Calculated properties

r2SCAN ΔSCF on r2SCAN+rVV10 geometries gives a surface Ga atom (bonded to 3 O, and to Cl of the adsorbate; 0.2 Å below the adsorbate-free surface's top heavy atom) beside intact adsorbed HfCl4 on bare β-Ga2O3(010) (coverage 0.73 per nm²) (remark: its lab check passed, but had no case like this; the surface is metastable, as it has a lower form; at best metastable, as a reacted form is lower; a bond of the surface opens) a Ga 2p3/2 binding energy shift relative to the substrate peak of 0.25 eV, an initial-state contribution to the Ga 2p3/2 core-level shift relative to the substrate peak of 0.38 eV and a Ga 2p3/2 final-state shift vs. the substrate line of -0.13 eV.